CdMg$_2$ZnO$_4$ (Pm), Cd$_{i}$ (q = 0) center, pure-element reservoirs, 32-atom supercell; r2SCAN; E$_f$ 3.25 eV
Fe$_2$Ni (P$\bar{3}$m1); PBE; net magnetic moment μ 1.95 μB/atom
wurtzite magnesium telluride, (10$\bar{1}$0) surface, 4.0 Å thin film; PBE; theoretical E$_g$^dir 3.160 eV; vs observed: bulk MgTe (β, wurtzite, P63mc): band gap 3.49 eV (direct)
Al$_3$BAs$_4$ (R3m), (11$\bar{2}$0) surface, 7.7 Å thin film; LDA; surface energy σ 0.73 J/m^2